First-principles data

According to GFN1-xTB (tight binding), a N-for-S substitution (site 3 of 3) in orthorhombic Mo2S3Se (space group Pmn21) (1/12 substitution) (remark: doubtful: it relaxed to a cell whose proportions differ from the given one's by over 8%) has a calculated gap between the highest occupied and lowest unoccupied levels of 0.000 eV.
At the DFT (PBEsol) level, the (001) surface of rutile O2V (7.0 Å slab) shows a DOS within ~0.2 eV of EF of 0.472 states/eV per atom, a spin polarisation of the electronic states near the Fermi level of 81.22 % and a max. atomic spin moment ms of 0.916 μB.
According to TPSS, monoclinic Al4GaInN6 (space group Pm) has an energy of mixing ΔE_mix (reference states: InGa5N6 and InAl5N6, both in space group Pm) of -1.465 meV atom⁻¹.
At the DFT (PBE) level, the neutral Al vacancy in spinel Al2CdO4 (28-atom supercell, elemental reference states) shows a formation energy of 10.7 eV.
According to PBE+D4, a 2D sheet of trigonal BiITe (space group P3m1) (N = 2 layers) has an energy of cleavage of 0.3 J/m².
According to HSE06 hybrid DFT, Sc substituting for Ti (site 1 of 2) in Ti2Si3C5 (space group P3m1) (1 in 6) (remark: doubtful: the moment doesn't fit the electron count, so bands are partly filled on this k-mesh) has a calculated largest eigenvalue gap in the neighborhood of the Fermi level of 0.942 eV, a calculated gap between the highest occupied and lowest unoccupied levels of 0.000 eV, a total spin magnetic moment of the cell of 0.778 μB and a max. atomic spin moment ms of 0.128 μB.
At the DFT (PBE) level, a 2D sheet of Se4TaW shows a WF of 5.3 eV.
At the DFT (PBE) level, a F-for-O substitution in rutile O2Rh (1/16 substitution) shows a DOS within ~0.4 eV of EF of 0.591 states/eV per atom.